At the r²SCAN+rVV10 level, substitutional Pd on the Ni site (PdNi) (site 3 of 3) in Ni$_7$W (space group P$\bar{6}$m2) (1 out of 21) (remark: doubtful: a missing or small moment may come from starting with too little spin, or none) shows a substitution energy of 0.2 eV.
According to r²SCAN, substitutional Zr on the Zn site (ZrZn) in stannite ZnCu$_2$SiTe$_4$ (1 out of 5) has a substitution energy of 0.5 eV.